First-principles data

gaseous ZrF2Cl, name: chlorodifluorozirconium by binary-encounter-Bethe (BEB) theory on Hartree-Fock orbitals with an ωB97M-V threshold (remark: not checked against measurements; Hartree-Fock's electronic state may differ from DFT's) -> electron-impact ionization rate coefficient (Maxwellian electrons, kT = 2 eV) 2.6e-16 m³/s, electron-impact ionization rate coefficient (Maxwellian electrons, kT = 3 eV) 1.7e-15 m³/s, electron-impact ionization rate coefficient (Maxwellian electrons, kT = 5 eV) 1e-14 m³/s, electron-impact ionization rate coefficient (Maxwellian electrons, kT = 10 eV) 5.4e-14 m³/s
gaseous Nb(OEt)4, name: tetraethoxoniobium by binary-encounter-Bethe (BEB) theory on Hartree-Fock orbitals with an ωB97M-V threshold (remark: not checked against measurements; Hartree-Fock's electronic state may differ from DFT's) -> electron-impact ionization rate coefficient (Maxwellian electrons, kT = 2 eV) 8.4e-16 m³/s, electron-impact ionization rate coefficient (Maxwellian electrons, kT = 3 eV) 5.3e-15 m³/s, electron-impact ionization rate coefficient (Maxwellian electrons, kT = 5 eV) 3.3e-14 m³/s, electron-impact ionization rate coefficient (Maxwellian electrons, kT = 10 eV) 1.9e-13 m³/s
gaseous TaCl4(O2CH), name: tetrachloro(formato)tantalum by binary-encounter-Bethe (BEB) theory on Hartree-Fock orbitals with an ωB97M-V threshold (remark: not checked against measurements; Hartree-Fock's electronic state may differ from DFT's) -> electron-impact ionization rate coefficient (Maxwellian electrons, kT = 2 eV) 1.9e-16 m³/s, electron-impact ionization rate coefficient (Maxwellian electrons, kT = 3 eV) 2.2e-15 m³/s, electron-impact ionization rate coefficient (Maxwellian electrons, kT = 5 eV) 1.9e-14 m³/s, electron-impact ionization rate coefficient (Maxwellian electrons, kT = 10 eV) 1.1e-13 m³/s
gaseous InBr3(NHMe2), name: tribromo(dimethylamine)indium by binary-encounter-Bethe (BEB) theory on Hartree-Fock orbitals with an ωB97M-V threshold (remark: not checked against measurements) -> electron-impact ionization rate coefficient (Maxwellian electrons, kT = 2 eV) 7.2e-16 m³/s, electron-impact ionization rate coefficient (Maxwellian electrons, kT = 3 eV) 5.8e-15 m³/s, electron-impact ionization rate coefficient (Maxwellian electrons, kT = 5 eV) 3.6e-14 m³/s, electron-impact ionization rate coefficient (Maxwellian electrons, kT = 10 eV) 1.7e-13 m³/s